DFT-PBE predicts that VWSi4 [C2/m] has a formation energy of -0.38 eV/atom.
AM05 gives ilmenite-type lithium metaarsenate (remark: doubtful: it includes the strain energy of another functional's geometry) a formation energy of -1.53 eV/atom.
r2SCAN+rVV10 predicts that rhombohedral NaLiTaNbO6 [#146] (remark: doubtful: it includes the strain energy of another functional's geometry) has a formation energy of -2.88 eV/atom.
MACE-MPA-0+D3(BJ) (machine-learned potential) gives cubic magnesium cadmium aluminum oxide MgCdAl4O8 [#216] a formation energy of -2.91 eV/atom.
revPBE+D3 predicts that orthorhombic Na9SbP2 [#71] has a formation energy of -0.36 eV/atom.
MACE-MPA-0 (machine-learned potential) predicts that cubic Eu4Se3S [#221] has a formation energy of -2.07 eV/atom.
DFT-PBEsol gives tetragonal KCo2SbAs [#107] a formation energy of -0.28 eV/atom.
MACE-MPA-0 (machine-learned potential) predicts that monoclinic NaInSi2O6 [#15] has a formation energy of -2.55 eV/atom.